{"compound": "red bronze Mo3KO9", "method": "revPBE", "E_form [eV per atom]": -1.9}
{"compound": "orthorhombic samarium chromite", "method": "r2SCAN0", "E_form [eV per atom]": -3.3}